1. gas-phase reaction TaF4(hmds) → TaF4 + hmds, hmds: bis(trimethylsilyl)amido: a collision-limit estimate on ωB97M-V//PBE0-D3(BJ) (remark: not checked against measurements) log10(k∞,max/s⁻¹) at 200 °C -26.8, log10(k∞,max/s⁻¹) at 300 °C -18.4, log10(k∞,max/s⁻¹) at 400 °C -12.5